Compound  Case  Functional  Remark  Transition-state destabilization relative to the clean surface, both energies referenced to the gas (positive = less stable) [eV]
reaction HI* → H* + I* on Mo(110) precovered with 1.7 PhEt per nm²  1.75 nm² cell, PhEt: ethylbenzene  rev-vdW-DF2  this method missed its lab check on clean surfaces' barriers; the search may have missed a lower arrangement of the layer; the clean surface was searched harder than the layer; the saddle is mainly another motion than the bond's breaking; the clean surface's cell may differ in width; the clean surface's value is doubtful  0.07